Calculated properties

According to r²SCAN+rVV10, rhombohedral TlSbTe$_2$ (R$\bar{3}$m, rhombohedral) has a shortest Sb–Te bond length of 3.09 Å and a shortest Tl–Te bond length of 3.36 Å. According to r²SCAN+U, rhombohedral zinc manganese tin oxide ZnMnSn$_2$O$_6$ (R3, rhombohedral) has a shortest Sn–O bond length of 2.03 Å, a shortest Zn–O bond length of 2.04 Å and a shortest Mn–O bond length of 2.11 Å. At the DFT (r2SCAN) level, trigonal Pu$_2$O$_2$S (P$\bar{3}$m1, trigonal) shows a shortest Pu–O bond length of 2.35 Å and a shortest Pu–S bond length of 2.95 Å. According to DFT (r2SCAN), hexagonal Sr$_2$Zn$_2$Sb$_2$O (P6$_3$/mmc, hexagonal) has a shortest Zn–O bond length of 2.01 Å, a shortest Sr–O bond length of 2.57 Å, a shortest Zn–Sb bond length of 2.68 Å and a shortest Sr–Sb bond length of 3.36 Å.